{"compound": "normal spinel cobalt gallate", "method": "r2SCAN", "shear elastic modulus [GPa]": 80, "Young's modulus [GPa]": 212}
{"compound": "SnMgK2S4", "space_group": "I-4", "method": "HSE06", "magnetization M [μB/atom]": 0.0}
{"compound": "Zr13Zn2", "space_group": "P-1", "system": "(221) surface", "method": "r2SCAN", "remark": "perhaps lowered by a distortion", "surface formation energy [J/m2]": 1.7}
{"compound": "Pd2LaLi4 (110) surface", "space_group": "P42/mnm", "method": "RPBE", "adsorption energy of atomic hydrogen at the GGA-RPBE level [eV]": -0.26}
{"compound": "Ni2SrSb2", "space_group": "I4/mmm", "method": "r2SCAN", "magnetization M [μB/atom]": 0.0}
{"compound": "SnCuLiO4", "space_group": "C2/m", "method": "r2SCAN", "volume per atom [A^3/atom]": 11}
{"compound": "Pd6CuSn2", "space_group": "C2/m", "system": "interstitial H", "method": "r2SCAN", "binding energy Eb of one inserted H atom [eV]": -0.04, "excess volume of the cell with one added H atom over the pristine cell [Å3]": 3.6, "change in total cell magnetisation on addition of one hydrogen atom [Bohr magnetons]": 0.00}
{"compound": "Ga14Sr12O33", "space_group": "I-4", "method": "r2SCAN", "volume per atom [A^3/atom]": 17}
{"compound": "potassium bismuth double tungstate (KBiW2O8)", "space_group": "C2/c", "method": "r2SCAN", "bulk modulus B0 [GPa]": 90}
{"compound": "ordered Mg0.2Hg0.8Te", "space_group": "I-4", "method": "r2SCAN+rVV10", "mass per unit volume [g/cm3]": 7.06, "E_compound − E_competing phases [meV atom⁻¹]": 11, "cohesive energy [eV per atom]": 2.05}
{"compound": "PdCaF4", "space_group": "I4/mcm", "method": "r2SCAN", "formation enthalpy [eV per atom]": -2.8}
{"compound": "CrMn31N32", "space_group": "I4/mmm", "method": "r2SCAN", "volume per atom [A^3/atom]": 9}
{"compound": "Lu6N5", "space_group": "C2/m", "method": "r2SCAN", "mass per unit volume [g/cm3]": 11.57, "E_compound − E_competing phases [meV atom⁻¹]": 16, "cohesive energy [eV per atom]": 6.40, "N(EF) [per eV per atom]": 0.17}
{"compound": "ordered Sn0.5Ge0.5O2 (110) surface", "space_group": "Cmmm", "method": "r2SCAN", "surface formation energy [J/m2]": 1.3}
{"compound": "Hg7PbRb16F32", "space_group": "P4/mmm", "method": "r2SCAN0", "volume per atom [A^3/atom]": 21}
{"compound": "WBiSbO6", "space_group": "C2", "method": "r2SCAN", "formation enthalpy [eV per atom]": -1.8}
{"compound": "SnNi2Li", "space_group": "Fm-3m", "method": "r2SCAN", "shear elastic modulus [GPa]": 30, "Young's modulus [GPa]": 84}
{"compound": "InMg2SbN4", "space_group": "Pmn21", "method": "r2SCANh", "formation enthalpy [eV per atom]": -0.4}
{"compound": "SnHgMgSe4", "space_group": "I-4", "method": "r2SCAN+rVV10", "bulk modulus B0 [GPa]": 34}
{"compound": "CdRuGd2", "space_group": "Fm-3m", "method": "r2SCAN", "volume per atom [A^3/atom]": 23}
{"compound": "cubic FeCsO2", "method": "r2SCAN+U", "theoretical Eg [eV]": 3.9}
{"compound": "B20 nickel monosilicide", "system": "dilute Al dopant", "method": "r2SCAN", "ΔH_sol(Al) [eV]": -1.27, "Al solution enthalpy at saturation [eV]": -0.35, "ΔV_rel(Al) [Å3]": 0.7}
{"compound": "SnCu3 (0001) surface", "space_group": "P63/mmc", "method": "r2SCAN", "remark": "on (0001), next to Cu and Sn", "E_ads(dissociated H2, adjacent fragments, r2SCAN) [eV]": 0.70}
{"compound": "GaNi6Cr", "space_group": "P4/mmm", "method": "r2SCAN", "elongation of the Wulff shape": 1, "particle flatness (Wulff model)": 1.05, "mean surface energy of the equilibrium morphology [J/m2]": 2.17, "energy of formation of a 5 nm nanocrystal [eV per atom]": 0.060, "Wadell sphericity of the Wulff polyhedron": 0.93, "contribution of {001} to the surface area of the equilibrium crystal shape (ECS) [%]": 10}